DFT results

According to MACE-MPA-0 (machine-learned potential), inverse Heusler Mn2CoAl [F-43m] (+0.8% biaxial strain in the (001) plane) has a softest optical mode frequency at q = 0 (negative if unstable) of 164.0 cm^-1.
At the DFT-LDA level, SnO2 [C2221, No. 20] shows a softest optical mode frequency at q = 0 (negative if unstable) of -61.42 cm^-1.
At the PET-OMat-S (machine-learned potential) level, CuPt-ordered InGaSb2 [R3m] (+1.2% biaxial strain in the (0001) plane) shows a softest optical mode frequency at q = 0 (negative if unstable) of 29.79 cm^-1.
According to GGA-PBEsol, a sheet of SnPtSe4 (+1% biaxial strain in its plane) has a softest optical mode frequency at q = 0 (negative if unstable) of 77.35 cm^-1.
At the PET-MAD-S 1.6 (machine-learned potential) level, Cd2Al3InSe8 [C2, No. 5] shows a softest optical mode frequency at q = 0 (negative if unstable) of 39.72 cm^-1.
At the optB88-vdW level, YAl2Si2 [P-3m1] (at 8 GPa) shows a softest optical mode frequency at q = 0 (negative if unstable) of 162.2 cm^-1.
At the EAM (force field) level, FePtNi6 [Cmcm, No. 63] shows a softest optical mode frequency at q = 0 (negative if unstable) of 80.64 cm^-1.
According to DFT-LDA, SrCaSbI [Pmmm, No. 47] has a softest optical mode frequency at q = 0 (negative if unstable) of 41.74 cm^-1.
At the PET-OMat-S (machine-learned potential) level, NaAuCl2 [P4/mmm, No. 123] shows a softest optical mode frequency at q = 0 (negative if unstable) of 35.02 cm^-1.
According to GGA-PBE, HgZnTe2 [P3m1, No. 156] has a softest optical mode frequency at q = 0 (negative if unstable) of 27.28 cm^-1.
At the r²SCAN level, hexagonal CrSi2 (+2.4% uniaxial strain along [0001]) shows a softest optical mode frequency at q = 0 (negative if unstable) of 208.1 cm^-1.
At the PET-MAD-S 1.6 (machine-learned potential) level, Au4Cd [R-3m, No. 166] shows a softest optical mode frequency at q = 0 (negative if unstable) of 30.69 cm^-1.
At the PET-OMAD-S (machine-learned potential) level, Pb2NCl [R-3m, No. 166] shows a softest optical mode frequency at q = 0 (negative if unstable) of 51.43 cm^-1.
At the PET-MAD-S 1.6+D3(BJ) (machine-learned potential) level, SrPbCl4 [P4/nmm, No. 129] shows a softest optical mode frequency at q = 0 (negative if unstable) of -58.25 cm^-1.
At the MACE-MPA-0 (machine-learned potential) level, Al2TaNbO8 [P2, No. 3] shows a softest optical mode frequency at q = 0 (negative if unstable) of 124.9 cm^-1.
According to MACE-MPA-0 (machine-learned potential), KLaZrO4 [P4/nmm, No. 129] has a softest optical mode frequency at q = 0 (negative if unstable) of 36.38 cm^-1.
At the WC level, L10 NiCu shows a softest optical mode frequency at q = 0 (negative if unstable) of 213.2 cm^-1.
At the MACE-MPA-0 (machine-learned potential) level, InAlPAs [R3m, No. 160] (+4.5% shear strain between [1-100] and [0001]) shows a softest optical mode frequency at q = 0 (negative if unstable) of 77.72 cm^-1.
At the GGA-PBEsol level, Cd2STe [P3m1, No. 156] (+3% biaxial strain in the (0001) plane) shows a softest optical mode frequency at q = 0 (negative if unstable) of 31.86 cm^-1.
At the GGA-PBEsol level, LaBO3 [Pnma] (at 6 GPa) shows a softest optical mode frequency at q = 0 (negative if unstable) of 107.2 cm^-1.
According to PET-OMAD-S (machine-learned potential), NbMoN2 [P-6m2, No. 187] has a softest optical mode frequency at q = 0 (negative if unstable) of 178.8 cm^-1.
At the GGA-PBE level, NbSiC2 [P3m1, No. 156] shows a softest optical mode frequency at q = 0 (negative if unstable) of 84.45 cm^-1.
At the SevenNet-l3i5+D3(BJ) (machine-learned potential) level, Ca2ZrTiO6 [Amm2, No. 38] shows a softest optical mode frequency at q = 0 (negative if unstable) of -64.69 cm^-1.
According to GGA-PBEsol, ZrWC2 [P-6m2, No. 187] (+1% biaxial strain in the (0001) plane) has a softest optical mode frequency at q = 0 (negative if unstable) of 134.8 cm^-1.